Q: What does DFT (r2SCAN) give for the Pd-Pt-Cu compound Pd$_{7}$PtCu$_{4}$ [P$\bar{1}$, triclinic]?
A: The Pd 4d orbital occupancy per atom is 9.4, the palladium 4d band centre (filled states only, Fermi level at zero) is -2.61 eV, the Pt 5d orbital occupancy per atom is 9.0, the platinum 5d band centre (filled states only, Fermi level at zero) is -3.05 eV, the Cu 3d orbital occupancy per atom is 9.8 and the copper 3d band centre (filled states only, Fermi level at zero) is -2.05 eV.

Q: What does DFT (r2SCAN) give for LaO$_{6}$Pb$_{2}$Sb [R$\bar{3}$, rhombohedral]?
A: The La 4f orbital occupancy per atom is 0.3, the La 4f-band center vs. VBM (occupied states) is -1.75 eV, the Sb 5s orbital occupancy per atom is 0.7, the Sb 5s-band center vs. VBM (occupied states) is -7.52 eV, the Sb 5p orbital occupancy per atom is 1.1 and the Sb 5p-band center vs. VBM (occupied states) is -4.22 eV.

Task: estimate the DFT (r2SCAN) result for Hf$_{2}$SnN (hafnium tin nitride) [R3m, rhombohedral].
Answer: N 2p orbital occupancy per atom 4.0 and nitrogen 2p band centre (filled states only, Fermi level at zero) -6.07 eV

Task: estimate the r2SCAN+rVV10 result for NiPdNbTe$_{3}$ (nickel palladium niobium telluride) [P2$_{1}$/m, monoclinic].
Answer: Ni 3d orbital occupancy per atom 8.9, nickel 3d band centre (filled states only, Fermi level at zero) -1.74 eV, Pd 4d orbital occupancy per atom 9.3, palladium 4d band centre (filled states only, Fermi level at zero) -3.27 eV, Nb 4d orbital occupancy per atom 4.3 and niobium 4d band centre (filled states only, Fermi level at zero) -2.57 eV

Task: estimate the DFT (r2SCAN) result for CdGa$_{2}$O$_{4}$ spinel.
Answer: O 2p orbital occupancy per atom 5.0 and O 2p-band center vs. VBM (occupied states) -2.16 eV

Task: estimate the r2SCAN+rVV10 result for C20H18N4O4 [P-1].
Answer: C 2p orbital occupancy per atom 2.7, C 2p-band center vs. VBM (occupied states) -5.31 eV, H 1s orbital occupancy per atom 0.7, H 1s-band center vs. VBM (occupied states) -5.70 eV, O 2p orbital occupancy per atom 4.3 and O 2p-band center vs. VBM (occupied states) -4.36 eV

Q: What does r2SCAN+rVV10 give for Cd$_{3}$(CO$_{3}$)(SeO$_{3}$)(OH)$_{2}$ [Pnma, orthorhombic]?
A: The Se 4p orbital occupancy per atom is 2.1, the Se 4p-band center vs. VBM (occupied states) is -4.74 eV, the O 2p orbital occupancy per atom is 5.0 and the O 2p-band center vs. VBM (occupied states) is -2.95 eV.

Q: What does DFT (r2SCAN) give for HoRh$_{6}$Ge$_{4}$ (holmium rhodium germanide) [P$\bar{6}$m2, hexagonal]?
A: The Ge 4p orbital occupancy per atom is 2.7 and the germanium 4p band centre (filled states only, Fermi level at zero) is -4.14 eV.

Q: What does DFT (r2SCAN) give for Al$_{3}$Cu$_{2}$NiY$_{2}$Zr [Amm2, orthorhombic]?
A: The Y 4d orbital occupancy per atom is 2.2, the yttrium 4d band centre (filled states only, Fermi level at zero) is -2.10 eV, the Zr 4d orbital occupancy per atom is 3.1, the zirconium 4d band centre (filled states only, Fermi level at zero) is -1.89 eV, the Ni 3d orbital occupancy per atom is 8.9 and the nickel 3d band centre (filled states only, Fermi level at zero) is -2.05 eV.

Task: estimate the DFT (r2SCAN) result for Ba2Pd2Zn [Immm].
Answer: Ba 5p orbital occupancy per atom 6.0, barium 5p band centre (filled states only, Fermi level at zero) -14.12 eV, Pd 4d orbital occupancy per atom 9.6, palladium 4d band centre (filled states only, Fermi level at zero) -2.90 eV, Zn 3d orbital occupancy per atom 10 and zinc 3d band centre (filled states only, Fermi level at zero) -7.35 eV

Q: What does DFT (r2SCAN) give for the Sc-Cu compound ScCu$_{3}$ [R$\bar{3}$m, rhombohedral]?
A: The Sc 3d orbital occupancy per atom is 1.9, the scandium 3d band centre (filled states only, Fermi level at zero) is -2.15 eV, the Cu 3d orbital occupancy per atom is 9.7 and the copper 3d band centre (filled states only, Fermi level at zero) is -3.32 eV.

Task: estimate the DFT (r2SCAN) result for Ba2IrZn2 [C2/m].
Answer: Ba 5p orbital occupancy per atom 6.0, barium 5p band centre (filled states only, Fermi level at zero) -13.91 eV, Ir 5d orbital occupancy per atom 8.8, iridium 5d band centre (filled states only, Fermi level at zero) -1.93 eV, Zn 3d orbital occupancy per atom 10 and zinc 3d band centre (filled states only, Fermi level at zero) -7.32 eV